| Formula | Case | Theory | Remark | Base-10 logarithm of the uptake rate on Si3N4 normalized to that on SiO2 at 150 °C |
|---|---|---|---|---|
| NH2/NH-terminated a-Si3N4 (4.3 and 4.3 nm⁻², respectively) versus OH-terminated a-SiO2 (4.1 nm⁻²) | initial uptake of dicarbonyl(cyclopentadienyl)(ethyl)ruthenium with no inhibitor, partial pressure of the precursor: 10 Pa | transition-state theory on rev-vdW-DF2//r2SCAN+rVV10 (no better than guessing on published processes) | this method missed its lab check on sticking probabilities; first steps on ideal surfaces, not a film's selectivity; one patch of a glass that a learned potential made; the slab has a lower form; this approach missed its lab check on selectivity; uptake on SiO2 is rough | -5.8 |